Computed values

DFT-r2SCAN gives NiCu2Zn (space group #123) an occupation n_3d per Ni atom of 9.0, a centroid of the occupied Ni 3d PDOS (EF = 0) of -1.63 eV, an occupation n_3d per Cu atom of 9.8, a centroid of the occupied Cu 3d PDOS (EF = 0) of -3.21 eV, an occupation n_3d per Zn atom of 10 and a centroid of the occupied Zn 3d PDOS (EF = 0) of -7.55 eV.
DFT-r2SCAN gives LaCm4N5 (space group #79) an occupation n_5d per La atom of 1.4, a centroid of the occupied La 5d PDOS (EF = 0) of -2.63 eV, an occupation n_4f per La atom of 0.2, a centroid of the occupied La 4f PDOS (EF = 0) of -2.10 eV, a per-atom curium 6d orbital population (occupied states) of 1.5 and a Cm 6d band centre vs. EF (occupied states) of -2.63 eV.
r2SCAN+rVV10 gives C6H8ClNO (space group #14) an occupation n_2p per C atom of 2.8, an occupied C 2p band centre relative to the VBM of -4.81 eV, an occupation n_1s per H atom of 0.6, an occupied H 1s band centre relative to the VBM of -6.64 eV, an occupation n_2p per O atom of 4.7 and an occupied O 2p band centre relative to the VBM of -4.79 eV.
DFT-r2SCAN gives CaY2As2 (space group #127) an occupation n_4d per Y atom of 2.1, an occupation n_4s per As atom of 1.6, a centroid of the occupied As 4s PDOS (EF = 0) of -11.05 eV, an occupation n_4p per As atom of 4.1 and a centroid of the occupied As 4p PDOS (EF = 0) of -3.03 eV.
DFT-r2SCAN gives ordered Sn0.5Ge0.5PO4 (space group #12) an occupation n_5s per Sn atom of 1.9, an occupied Sn 5s band centre relative to the VBM of -3.12 eV, an occupation n_5p per Sn atom of 0.8, an occupied Sn 5p band centre relative to the VBM of -3.90 eV, an occupation n_4s per Ge atom of 0.6 and an occupied Ge 4s band centre relative to the VBM of -10.20 eV.
DFT-r2SCAN gives Pd6CuGa (space group #123) an occupation n_4d per Pd atom of 9.3, a centroid of the occupied Pd 4d PDOS (EF = 0) of -2.71 eV, an occupation n_3d per Cu atom of 9.7, a centroid of the occupied Cu 3d PDOS (EF = 0) of -2.18 eV, an occupation n_4s per Ga atom of 1.2 and a centroid of the occupied Ga 4s PDOS (EF = 0) of -6.92 eV.
r2SCAN+rVV10 gives C12H33F12N6NaO12Si2 (space group #2) an occupation n_3p per Si atom of 0.6, an occupied Si 3p band centre relative to the VBM of -5.90 eV, an occupation n_2p per C atom of 2.3, an occupied C 2p band centre relative to the VBM of -5.45 eV, an occupation n_2p per O atom of 4.7 and an occupied O 2p band centre relative to the VBM of -3.15 eV.
DFT-r2SCAN gives GaHf6N3 (space group P21/m) an occupation n_4s per Ga atom of 1.1, a centroid of the occupied Ga 4s PDOS (EF = 0) of -6.86 eV, an occupation n_4p per Ga atom of 2.5, a centroid of the occupied Ga 4p PDOS (EF = 0) of -2.54 eV, an occupation n_5d per Hf atom of 2.7 and a centroid of the occupied Hf 5d PDOS (EF = 0) of -2.67 eV.
DFT-r2SCAN gives Rb8ZrMo6O24 (space group #12) an occupation n_2p per O atom of 4.8 and an occupied O 2p band centre relative to the VBM of -1.56 eV.
r2SCAN+rVV10 predicts that SnBi3 (space group #59) has an occupation n_6p per Bi atom of 3.1 and a centroid of the occupied Bi 6p PDOS (EF = 0) of -2.52 eV.
DFT-r2SCAN gives CaLaPtCu (space group #216) an occupation n_3d per Cu atom of 9.8 and a centroid of the occupied Cu 3d PDOS (EF = 0) of -2.89 eV.
DFT-r2SCAN gives Bi6MgO4(AsO4)4 (space group P-1) an occupation n_6s per Bi atom of 1.8, an occupied Bi 6s band centre relative to the VBM of -7.79 eV, an occupation n_6p per Bi atom of 1.3, an occupied Bi 6p band centre relative to the VBM of -3.42 eV, an occupation n_4s per As atom of 0.5 and an occupied As 4s band centre relative to the VBM of -8.40 eV.
DFT-r2SCAN gives UTcC2 (space group #62) an occupation n_6d per U atom of 2.7, an occupation n_5f per U atom of 2.8, a centroid of the occupied U 5f PDOS (EF = 0) of -1.34 eV, an occupation n_4d per Tc atom of 5.7, a centroid of the occupied Tc 4d PDOS (EF = 0) of -3.69 eV and an occupation n_2p per C atom of 2.9.
r2SCAN+rVV10 predicts that C14H12MnNO3 (space group P-1) has an occupation n_2p per N atom of 3.0, an occupied N 2p band centre relative to the VBM of -4.44 eV, an occupation n_1s per H atom of 0.7, an occupied H 1s band centre relative to the VBM of -5.66 eV, an occupation n_3d per Mn atom of 5.9 and an occupied Mn 3d band centre relative to the VBM of -1.55 eV.
DFT-r2SCAN gives monoclinic UFeGe an occupation n_6d per U atom of 3.0, a centroid of the occupied U 6d PDOS (EF = 0) of -3.01 eV, an occupation n_5f per U atom of 2.9, a centroid of the occupied U 5f PDOS (EF = 0) of -1.06 eV, an occupation n_3d per Fe atom of 6.8 and a centroid of the occupied Fe 3d PDOS (EF = 0) of -2.38 eV.
r2SCAN+rVV10 predicts that C10H16MnO9S (space group #4) has an occupation n_2p per O atom of 4.8, an occupied O 2p band centre relative to the VBM of -5.32 eV, an occupation n_3p per S atom of 3.9 and an occupied S 3p band centre relative to the VBM of -3.45 eV.
r2SCAN+rVV10 predicts that MgSnSb (space group #11) has an occupation n_5s per Sn atom of 1.5, a centroid of the occupied Sn 5s PDOS (EF = 0) of -7.23 eV, an occupation n_5p per Sn atom of 2.5, an occupation n_5s per Sb atom of 1.8, a centroid of the occupied Sb 5s PDOS (EF = 0) of -9.29 eV and an occupation n_5p per Sb atom of 4.3.
DFT-r2SCAN predicts that Sc2Pt4GaSi3 (space group #115) has an occupation n_4p per Ga atom of 2.4, a centroid of the occupied Ga 4p PDOS (EF = 0) of -4.34 eV, an occupation n_3p per Si atom of 3.0 and a centroid of the occupied Si 3p PDOS (EF = 0) of -4.47 eV.
DFT-r2SCAN predicts that Co4PdSe8 (space group #216) has an occupation n_3d per Co atom of 7.7, a centroid of the occupied Co 3d PDOS (EF = 0) of -1.74 eV, an occupation n_4d per Pd atom of 9.0, a centroid of the occupied Pd 4d PDOS (EF = 0) of -3.15 eV, an occupation n_4p per Se atom of 4.3 and a centroid of the occupied Se 4p PDOS (EF = 0) of -3.65 eV.
DFT-r2SCAN gives Fe5Se4 (space group #87) an occupation n_3d per Fe atom of 6.6, a centroid of the occupied Fe 3d PDOS (EF = 0) of -2.76 eV, an occupation n_4p per Se atom of 4.7 and a centroid of the occupied Se 4p PDOS (EF = 0) of -3.78 eV.
DFT-r2SCAN gives NiPdAuZn (space group #216) an occupation n_3d per Zn atom of 10 and a centroid of the occupied Zn 3d PDOS (EF = 0) of -7.50 eV.
DFT-r2SCAN predicts that LiBaPt2Sn2 (space group #164) has an occupation n_5p per Sn atom of 3.0 and a centroid of the occupied Sn 5p PDOS (EF = 0) of -3.02 eV.
r2SCAN+rVV10 predicts that C13H11N3OS (space group #2) has an occupation n_2p per N atom of 3.1, an occupied N 2p band centre relative to the VBM of -5.81 eV, an occupation n_3p per S atom of 4.4 and an occupied S 3p band centre relative to the VBM of -1.62 eV.
DFT-r2SCAN predicts that LaRu2P (space group #63) has an occupation n_5d per La atom of 2.1, a centroid of the occupied La 5d PDOS (EF = 0) of -2.56 eV, an occupation n_4f per La atom of 0.2, a centroid of the occupied La 4f PDOS (EF = 0) of -1.78 eV, an occupation n_4d per Ru atom of 7.4 and a centroid of the occupied Ru 4d PDOS (EF = 0) of -2.54 eV.